Simulation summary

According to r²SCAN, interstitial O at the asymmetric 52.2° grain boundary (3 -4 0)/(2 -11 10) (Σ75) in fcc Rh (site ranked 20 of 164 from the most stable by a learned potential, 0.92 solute atoms per nm²) (remark: the solute changed the boundary's structure) has a shortest oxygen-rhodium distance of 2.00 angstrom, a Q$_{Bader}$ of solute O of -0.87 e and a V$_{Vor}$ of solute O of 12.0 Å^3.